First-principles data

We ran r2SCAN+U on SrZnCoF6 [P-31c, no. 163] and found that its energy above the convex hull is 21 meV atom⁻¹ and its ρ is 4.22 g/cm3.